Computed values

According to DFT-r2SCAN, the (010) surface of Ti2VSi3 [Amm2] (3.7 Å film) has a mean distance to the nearest neighbour of 2.515 Å, a distance between the film's outermost nuclei of 1.979 Å and a shortest distance between two atoms of 2.493 Å.